Pt3Ti5 (space group P-4m2) was studied in EAM (force field), where its minimum optical phonon frequency ω_min at the Γ point (imaginary modes negative) equals 60.20 cm-1.
CuSn2 (space group Fm-3m) (on the lattice of IrSn2) was studied in r2SCAN meta-GGA, where its minimum optical phonon frequency ω_min at the Γ point (imaginary modes negative) equals 120.1 cm-1.
As3KMg4 (space group R-3m) was studied in r²SCAN+D3(BJ), where its directionally averaged hole effective mass (harmonic mean) equals 0.367 mₑ.
Within HSE06 hybrid DFT, In6ScY (space group P4/mmm) is found to have a heat of formation of -0.39 eV atom⁻¹.
NbRh5 (space group Cmmm) (-2.4% biaxial strain in the (001) plane) was studied in LDA (VWN), where its DOS near EF (about ±0.2 eV) equals 0.820 states/eV per atom.
Within DD-r²SCANH, Ruddlesden-Popper Ba2O4Sn (space group I4/mmm) (+4.5% uniaxial strain along [100]) is found to have a calculated minimum direct band gap of 5.506 eV.
Ir3NbSi4 (space group R3) was studied in r2SCAN meta-GGA, where its V/N equals 14.4 A^3/atom.
Within r2SCAN meta-GGA, La2NiSb (space group Amm2) (on the lattice of Sc2NiSb) is found to have a minimum optical phonon frequency ω_min at the Γ point (imaginary modes negative) of 37.58 cm-1.